DFT results

Formula  Case  Theory  Remark  Minimum temperature of the ALD window, scanned from 50 to 400 °C [°C]
thermal ALD of Rh on Rh(111) from Rh(CH2CHCH2)(CO)2, then H2  doses: 10 Pa for 2 s then 100 Pa for 10 s, with 5 s purges  a mean-field microkinetic model on rev-vdW-DF2 (worse than guessing on published processes)  this model missed its lab check; the model has no sink for the precursor's carbon, so any that stays limits growth; the precursor may go on decomposing, so the real window may end far lower; the film may be impure; the window has gaps  100